| Formula | Symmetry | Method | Result |
|---|---|---|---|
| TlPdLa | #189 | r2SCAN meta-GGA | La 5d projected DOS at the Fermi level (states/eV per La atom) 0.86; La 4f projected DOS at the Fermi level (states/eV per La atom) 0.12; Pd 4d projected DOS at the Fermi level (states/eV per Pd atom) 0.17; Tl 6s projected DOS at the Fermi level (states/eV per Tl atom) 0.036; Tl 6p projected DOS at the Fermi level (states/eV per Tl atom) 0.80 |
| SrNb5Se8 | C2/m | r2SCAN meta-GGA | Sr 4d projected DOS at the Fermi level (states/eV per Sr atom) 0.043; Nb 4d projected DOS at the Fermi level (states/eV per Nb atom) 0.54; Se 4p projected DOS at the Fermi level (states/eV per Se atom) 0.081 |
| Ca3YHf2As6 | C2/m | r2SCAN meta-GGA | Ca 3d projected DOS at the Fermi level (states/eV per Ca atom) 0.10; Y 4d projected DOS at the Fermi level (states/eV per Y atom) 0.10; Hf 5d projected DOS at the Fermi level (states/eV per Hf atom) 0.11; As 4s projected DOS at the Fermi level (states/eV per As atom) 0.003; As 4p projected DOS at the Fermi level (states/eV per As atom) 0.33 |
| PtSbSe | P3m1 | r2SCAN meta-GGA | Pt 5d projected DOS at the Fermi level (states/eV per Pt atom) 0.21; Sb 5s projected DOS at the Fermi level (states/eV per Sb atom) 0.064; Sb 5p projected DOS at the Fermi level (states/eV per Sb atom) 0.40; Se 4p projected DOS at the Fermi level (states/eV per Se atom) 0.46 |
| ScRhGa2 | Cmcm | r2SCAN meta-GGA | Sc 3d projected DOS at the Fermi level (states/eV per Sc atom) 0.85; Rh 4d projected DOS at the Fermi level (states/eV per Rh atom) 0.49; Ga 4s projected DOS at the Fermi level (states/eV per Ga atom) 0.038; Ga 4p projected DOS at the Fermi level (states/eV per Ga atom) 0.38 |
| Y4Rh2Cu | R-3m | r2SCAN meta-GGA | Y 4d projected DOS at the Fermi level (states/eV per Y atom) 0.76; Rh 4d projected DOS at the Fermi level (states/eV per Rh atom) 0.23; Cu 3d projected DOS at the Fermi level (states/eV per Cu atom) 0.11 |
| AlW | #129 | r2SCAN meta-GGA | W 5d projected DOS at the Fermi level (states/eV per W atom) 0.57; Al 3p projected DOS at the Fermi level (states/eV per Al atom) 0.14 |
| Sn$_{3}$Ga$_{2}$Y$_{3}$ | #63 | r2SCAN meta-GGA | Y 4d projected DOS at the Fermi level (states/eV per Y atom) 0.42; Ga 4s projected DOS at the Fermi level (states/eV per Ga atom) 0.027; Ga 4p projected DOS at the Fermi level (states/eV per Ga atom) 0.19; Sn 5s projected DOS at the Fermi level (states/eV per Sn atom) 0.015; Sn 5p projected DOS at the Fermi level (states/eV per Sn atom) 0.16 |
| In$_{3}$Zr$_{13}$ | #38 | r2SCAN meta-GGA | Zr 4d projected DOS at the Fermi level (states/eV per Zr atom) 1.04; In 5s projected DOS at the Fermi level (states/eV per In atom) 0.026; In 5p projected DOS at the Fermi level (states/eV per In atom) 0.34 |
| Y$_{2}$SrSi$_{6}$ | #191 | r2SCAN meta-GGA | Sr 4d projected DOS at the Fermi level (states/eV per Sr atom) 0.31; Y 4d projected DOS at the Fermi level (states/eV per Y atom) 0.53; Si 3p projected DOS at the Fermi level (states/eV per Si atom) 0.32 |
| Ir$_{8}$CoCr$_{2}$ | #12 | r2SCAN meta-GGA | Cr 3d projected DOS at the Fermi level (states/eV per Cr atom) 0.71; Co 3d projected DOS at the Fermi level (states/eV per Co atom) 0.72; Ir 5d projected DOS at the Fermi level (states/eV per Ir atom) 0.65 |
| AlScY$_{2}$C | #123 | r2SCAN meta-GGA | Y 4d projected DOS at the Fermi level (states/eV per Y atom) 0.18; Sc 3d projected DOS at the Fermi level (states/eV per Sc atom) 0.19; Al 3p projected DOS at the Fermi level (states/eV per Al atom) 0.15; C 2p projected DOS at the Fermi level (states/eV per C atom) 0.010 |
| GaTaPt$_{2}$ | #194 | r2SCAN meta-GGA | Pt 5d projected DOS at the Fermi level (states/eV per Pt atom) 0.43; Ta 5d projected DOS at the Fermi level (states/eV per Ta atom) 1.09; Ga 4s projected DOS at the Fermi level (states/eV per Ga atom) 0.038; Ga 4p projected DOS at the Fermi level (states/eV per Ga atom) 0.38 |
| La$_{2}$CaAs$_{3}$ | #164 | r2SCAN+rVV10 | Ca 3d projected DOS at the Fermi level (states/eV per Ca atom) 0.34; La 5d projected DOS at the Fermi level (states/eV per La atom) 0.22; La 4f projected DOS at the Fermi level (states/eV per La atom) 0.18; As 4s projected DOS at the Fermi level (states/eV per As atom) 0.004; As 4p projected DOS at the Fermi level (states/eV per As atom) 1.36 |
| AgIrTe4 | P2/m | r2SCAN+rVV10 | Ag 4d projected DOS at the Fermi level (states/eV per Ag atom) 0.11; Ir 5d projected DOS at the Fermi level (states/eV per Ir atom) 0.20; Te 5s projected DOS at the Fermi level (states/eV per Te atom) 0.011; Te 5p projected DOS at the Fermi level (states/eV per Te atom) 0.30 |
| SnCdLu | #139 | r2SCAN meta-GGA | Lu 5d projected DOS at the Fermi level (states/eV per Lu atom) 0.43; Lu 4f projected DOS at the Fermi level (states/eV per Lu atom) 0.001; Cd 4d projected DOS at the Fermi level (states/eV per Cd atom) 0.007; Sn 5s projected DOS at the Fermi level (states/eV per Sn atom) 0.008; Sn 5p projected DOS at the Fermi level (states/eV per Sn atom) 0.20 |
| Zn$_{2}$Ni$_{5}$ | #66 | r2SCAN meta-GGA | Ni 3d projected DOS at the Fermi level (states/eV per Ni atom) 1.05; Zn 3d projected DOS at the Fermi level (states/eV per Zn atom) 0.016 |
| Tl3Au2Br7 | I4/mmm | r2SCAN+rVV10 | Tl 6s projected DOS at the Fermi level (states/eV per Tl atom) 0.004; Tl 6p projected DOS at the Fermi level (states/eV per Tl atom) 0.005; Au 5d projected DOS at the Fermi level (states/eV per Au atom) 0.25; Br 4p projected DOS at the Fermi level (states/eV per Br atom) 0.12 |
| YAg2Al | Fm-3m | r2SCAN meta-GGA | Y 4d projected DOS at the Fermi level (states/eV per Y atom) 0.69; Ag 4d projected DOS at the Fermi level (states/eV per Ag atom) 0.054; Al 3p projected DOS at the Fermi level (states/eV per Al atom) 0.37 |
| Re$_{4}$Hf$_{9}$Si | #194 | r2SCAN meta-GGA | Hf 5d projected DOS at the Fermi level (states/eV per Hf atom) 0.62; Re 5d projected DOS at the Fermi level (states/eV per Re atom) 0.44; Si 3p projected DOS at the Fermi level (states/eV per Si atom) 0.085 |
| AuPd$_{3}$Sc$_{4}$ | #166 | r2SCAN meta-GGA | Sc 3d projected DOS at the Fermi level (states/eV per Sc atom) 0.68; Pd 4d projected DOS at the Fermi level (states/eV per Pd atom) 0.19; Au 5d projected DOS at the Fermi level (states/eV per Au atom) 0.089 |
| Bi$_{2}$SbAs | #160 | r2SCAN+rVV10 | Bi 6s projected DOS at the Fermi level (states/eV per Bi atom) 0.025; Bi 6p projected DOS at the Fermi level (states/eV per Bi atom) 0.095; Sb 5s projected DOS at the Fermi level (states/eV per Sb atom) 0.011; Sb 5p projected DOS at the Fermi level (states/eV per Sb atom) 0.17; As 4s projected DOS at the Fermi level (states/eV per As atom) 0.023; As 4p projected DOS at the Fermi level (states/eV per As atom) 0.17 |
| ReUB$_{3}$ | #194 | r2SCAN meta-GGA | U 6d projected DOS at the Fermi level (states/eV per U atom) 0.084; U 5f projected DOS at the Fermi level (states/eV per U atom) 1.77; Re 5d projected DOS at the Fermi level (states/eV per Re atom) 0.29; B 2p projected DOS at the Fermi level (states/eV per B atom) 0.051 |
| Bi$_{2}$Y$_{6}$SbTe$_{3}$ | #12 | r2SCAN+rVV10 | Te 5p projected DOS at the Fermi level (states/eV per Te atom) 0.072 |